Simulation summary

Formula; Space group; Case; Method; Remark; Result
bixbyite diindium trioxide; Ia-3, no. 206; point defect Ir_In, indium site having 6 oxygen neighbours, mean distance 2.18 Å, excess of spin-up over spin-down worth 3 μB at charge +3 and 2 μB at charge +2; DFT (r2SCAN); one charge would lose its carrier to a band; "mass-weighted lattice relaxation ΔQ between the +3 and +2 charge states 1.52 amu^½ Å; maximum atomic displacement between charge states +3 and +2 0.10 Å"
diamond cubic Si; Fd-3m; Zn on Si's site next to interstitial F, net spin 2 μB at charge +1 and 1 μB at charge 0; hybrid DFT (HSE06); the spin is unsure; "mass-weighted lattice relaxation ΔQ between the +1 and 0 charge states 3.05 amu^½ Å; maximum atomic displacement between charge states +1 and 0 0.48 Å"
4H-carborundum; P6_3mc, no. 186; As_Si-V_Si associate, hk configuration on the Si sublattice, M = 1 μB (q = -2) and 0 μB (q = -3), metastable geometry in the -2 charge state; DD-r2SCAN; -; "mass-weighted lattice relaxation ΔQ between the -2 and -3 charge states 0.75 amu^½ Å; maximum atomic displacement between charge states -2 and -3 0.07 Å"
α-aluminum(III) oxide; R-3c, no. 167; Ge_Al-V_O associate, total magnetization (μB): 0 for q = +3, 1 for q = +2, metastable minimum for q = +2; HISS; "one charge is never the lowest (negative U); the pair isn't bound at some charges"; "mass-weighted lattice relaxation ΔQ between the +3 and +2 charge states 2.10 amu^½ Å; maximum atomic displacement between charge states +3 and +2 0.17 Å"
ordered Hf0.5Zr0.5O2; Pc, no. 7; Si_Hf-V_O associate, at an O site coordinated by 2 Hf and 1 Zr (mean distance 2.11 Å), magnetic moment 1 μB in charge state +1 and 0 μB in charge state 0, metastable configuration in charge state +1; DFT (r2SCAN); "it has rearranged away from the named sites; one charge is never the lowest (negative U)"; "mass-weighted lattice relaxation ΔQ between the +1 and 0 charge states 3.29 amu^½ Å; maximum atomic displacement between charge states +1 and 0 0.31 Å"
monoclinic hafnium(IV) oxide; P2_1/c, no. 14; N_O-V_O associate, O sites with 4 Hf ligands, mean bond length 2.20 Å, and 3 Hf ligands, mean bond length 2.08 Å, net spin moment 0 μB when the charge is +1 and 1 μB when it is 0; DD-r2SCAN; -; "mass-weighted lattice relaxation ΔQ between the +1 and 0 charge states 3.45 amu^½ Å; maximum atomic displacement between charge states +1 and 0 0.17 Å"
As vacancy close to the interface between Al2O3 and the As-terminated GaAs(001) surface; -; 6.5 Å into the GaAs from interface 1, the upper As-terminated (001) face of GaAs against Al2O3, at a site bonded to 4 Ga; hybrid DFT (HSE06); "one site in one model; one charge is only metastable; this method missed its lab check; includes rebonding"; 1D configuration coordinate offset ΔQ, charge states +3/+1 14.8 amu^½ Å
zinc monoxide; -; point defect As_O, total magnetization (μB): 0 for q = +5, 1 for q = +4, metastable minimum for q = +5; HISS; "it has rearranged away from the named sites; one charge is never the lowest (negative U); the same atoms are lower as another defect; an unsure charge correction"; "mass-weighted lattice relaxation ΔQ between the +5 and +4 charge states 12.52 amu^½ Å; maximum atomic displacement between charge states +5 and +4 1.18 Å"
m-zirconium(IV) oxide; -; point defect As_O, oxygen site having 4 zirconium neighbours, mean distance 2.21 Å, excess of spin-up over spin-down worth 1 μB at charge +4 and 0 μB at charge +3; hybrid DFT (HSE06); "it has rearranged away from the named sites; one charge is never the lowest (negative U)"; "mass-weighted lattice relaxation ΔQ between the +4 and +3 charge states 1.99 amu^½ Å; maximum atomic displacement between charge states +4 and +3 0.10 Å"
aluminium nitride; -; point defect Tc_Al, total magnetization (μB): 0 for q = 0, 1 for q = -1, metastable minimum for q = -1; DFT (r2SCAN); -; "mass-weighted lattice relaxation ΔQ between the 0 and -1 charge states 1.12 amu^½ Å; maximum atomic displacement between charge states 0 and -1 0.14 Å"
oxygen interstitial near the heterointerface of an amorphous HfO2 film on amorphous InGa3Zn2O8; -; charge-dependent bonding (+2: 1 Hf + 2 O, -2: 4 Hf), 3.1 Å within a-HfO2 from interface 1; hybrid DFT (HSE06); "one site in one model; includes a wider rearrangement of the stack; the defect moves or rebonds away from this site; not converged with the cell's size; its depth differs with its charge; this method missed its lab check; includes rebonding"; 1D configuration coordinate offset ΔQ, charge states 0/-2 29.1 amu^½ Å